BSbO4 in I41/amd, (110) surface, 8.9 Å film / PBEsol / valence band maximum below the vacuum level 8.1 eV
scandium aluminum nitride (ScAl₃N₄) in #156, (112̄0) facet, 8.0-Å-thick slab / vdW-DF-cx / valence band maximum below the vacuum level 4.9 eV
cadmium zinc chloride (CdZnCl₄) in #12, 2D slab, 1 layer thick / HSE06@PBE / valence band maximum below the vacuum level 8.8 eV
yttrium scandium oxide (YScO₃) in #161, (112̄0) facet, 11.1-Å-thick slab / LDA / valence band maximum below the vacuum level 6.3 eV
Ca2NCl in R-3m, (11-20) surface, 7.2 Å film / PBE / valence band maximum below the vacuum level 2.3 eV
beta-Si₃N₄ in #176, (0001) facet, 4.3-Å-thick slab / PBE+D3 / valence band maximum below the vacuum level 5.8 eV
potassium chromium sulfide (KCrS₂) in #166, (112̄0) facet, 7.2-Å-thick slab / PW91 / valence band maximum below the vacuum level 3.4 eV
indium arsenide (InAs), (110) slab, thickness ~9 Å, Sb replacing the outermost As atoms / HSE06@PBE / valence band maximum below the vacuum level 4.7 eV
Ga2TeS, sheet / r²SCAN (remark: doubtful) / valence band maximum below the vacuum level 5.6 eV
WMoS4 in Pmmn, sheet, 2 layers / r²SCAN+rVV10 / valence band maximum below the vacuum level 5.6 eV
GeScSbSe4 in R3m, sheet, 2 layers / PBE+D3(BJ) (remark: doubtful) / valence band maximum below the vacuum level 4.9 eV
gallium aluminum nitride (Ga₂AlN₃) in #44, (010) facet, 9.5-Å-thick slab / r²SCAN / valence band maximum below the vacuum level 6.1 eV
scandium oxide (Sc₂O₃) in #164, (0001) facet, 5.6-Å-thick slab / PBE / valence band maximum below the vacuum level 7.1 eV
WSTe in #160, 2D slab, 1 layer thick / PBE+D3(BJ) (remark: doubtful) / valence band maximum below the vacuum level 5.7 eV
BaCdSbF in P4/nmm, (100) surface, 4.6 Å film / PBE+D3(BJ) / valence band maximum below the vacuum level 3.7 eV
scandium copper indium oxide (ScCu₃In₂O₆) in #12, (010) facet, 9.8-Å-thick slab / r²SCAN+D3(BJ)-ATM / valence band maximum below the vacuum level 4.3 eV